Calculated properties

formula & symmetry & case & functional & strain energy [meV atom⁻¹] & average in-plane normal stress (+ tensile, − compressive) [GPa] \\
\hline
orthorhombic ScNbSi$_{2}$ & Pmc2$_{1}$ & ε$_{biax}$ = -1% in the (001) plane & PET-OMat-S (machine-learned potential) & 2.821 & -2.764 \\
tetragonal Ba$_{2}$ZrTiO$_{6}$ & P4/mmm & (110) plane strained biaxially by -1.5%, remaining dimensions unchanged & PET-OMAD-S (machine-learned potential) & 7.793 & -6.396 \\